First-principles data

HSE06+D3(BJ) run on ordered Al0.5Ga0.5S (space group Cm, no. 8) finished: volume = 21 Å³ per atom
DFT-PBEsol run on CsInBr3 (space group Fm-3m, no. 225) finished: volume = 37 Å³ per atom